| crystal | case | method | remark | ΔE of ligand uptake [eV] |
|---|---|---|---|---|
| a-HfO₂ with an areal fluorine density of 6.7×10¹⁴ cm⁻² | reaction HfCl2* + F* + SiCl4(g) → HfCl3* + SiFCl3(g) at a top Hf atom (originally bonded to 5 F and 1 O), 1.19 nm² supercell | r²SCAN+rVV10 | not checked against measurements; a state may be metastable; one patch of a glass that a learned potential made; the surface is metastable, as it has a lower form | -0.25 |
| (100) surface of β-ZrF₄ | reaction Zr(hfac)2* + F* + Hhfac(g) → Zr(hfac)3* + HF(g) at a top Zr atom (originally bonded to 6 F), 1.54 nm² supercell | HSE06-D3(BJ)//r²SCAN+rVV10 | not checked against measurements; a state may be metastable; crowded by its periodic images | 0.59 |
| alpha-AlF₃ (011̄2) slab with one surplus AlF₃ formula unit on the surface | reaction Al* + F* + CH3SH(g) → Al(SCH3)* + HF(g) at the added Al atom (originally bonded to 5 F), 1.92 nm² supercell | HSE06-D3(BJ)//r²SCAN+rVV10 | not checked against measurements | 0.44 |
| fluorinated monoclinic ZrO₂(1̄11) surface at a F coverage of 18.0 nm⁻² | reaction ZrCl3* + F* + SiCl4(g) → ZrCl4* + SiFCl3(g) at a top Zr atom (originally bonded to already come out onto the surface, 6.4 Å from its site, and has 6 F), 1.33 nm² cell of a rebuilt version of the surface | HSE06-D3(BJ)//r²SCAN+rVV10 | not checked against measurements; a state may be metastable; the surface has many rebuilt forms, and lower ones may exist; the surface is metastable, as it has a lower form | -0.07 |
| (0001) surface of fluorinated α-Al₂O₃, 10.2 F atoms/nm² | reaction Al* + F* + HBr(g) → AlBr* + HF(g) at a top Al atom (originally bonded to 3 F and 3 O), 1.37 nm² cell of a rebuilt version of the surface | RPBE//r²SCAN+rVV10 | not checked against measurements; the starting site has a lower form; the surface has many rebuilt forms, and lower ones may exist | 0.33 |
| (011̄2) GaF₃ at the fivefold site | reaction Ga* + F* + SiI4(g) → GaI* + SiFI3(g) at a top Ga atom (originally bonded to 5 F), 2.01 nm² supercell | RPBE//r²SCAN+rVV10 | not checked against measurements; a state may be metastable | -0.55 |
| (1̄11) surface of β-ZrF₄ | reaction Zr(py)* + pyridine(g) → Zr(py)2* (py = pyridine) at a top Zr atom (originally bonded to 6 F), 1.80 nm² supercell | ωB97M-V//r²SCAN+rVV10 | not checked against measurements; a state may be metastable | -1.16 |
| (100) facet of HfF₄ | reaction Hf* + F* + HI(g) → HfI* + HF(g) at a top Hf atom (originally bonded to 6 F), 1.52 nm² supercell | RPBE//r²SCAN+rVV10 | not checked against measurements | 0.59 |
| fluorinated β-Ga₂O₃ (010) surface with an F coverage of 11.6 nm⁻² | reaction Ga* + F* + Hdmae(g) → Ga(dmae)* + HF(g) (dmae = 2-dimethylaminoethoxide) at a top Ga atom (originally bonded to 3 F and 2 O), 1.37 nm² supercell | ωB97M-V//r²SCAN+rVV10 | not checked against measurements; the surface is metastable, as it has a lower form | -1.70 |
| In₂O₃ (bixbyite), (111) surface, no adsorbates | reaction In(CF3COO)* + CF3COOH(g) → In(CF3COO)2* + H* (on O) at a top In atom (originally bonded to 5 O), 1.78 nm² supercell | rev-vdW-DF2//r²SCAN+rVV10 | not checked against measurements; a state may be metastable | -0.88 |
| bare wurtzite ZnO(10-10) | reaction Zn* + Hhfac(g) → Zn(hfac)* + H* (on O) at a top Zn atom (originally bonded to 3 O), 1.34 nm² cell | RPBE//r²SCAN+rVV10 | not checked against measurements | -1.02 |
| amorphous HfOF₂ | reaction Hf(CH3)* + F* + Al(CH3)3(g) → Hf(CH3)2* + AlF(CH3)2(g) at a top Hf atom (originally bonded to 6 F), 1.39 nm² supercell | rev-vdW-DF2//r²SCAN+rVV10 | not checked against measurements; one site of one small amorphous model | 0.57 |
| ZnF₂(110) carrying one additional ZnF₂ formula unit | reaction Zn* + F* + CH4(g) → Zn(CH3)* + HF(g) at the added Zn atom (originally bonded to 5 F), 1.65 nm² supercell | HSE06-D3(BJ)//r²SCAN+rVV10 | not checked against measurements | 1.10 |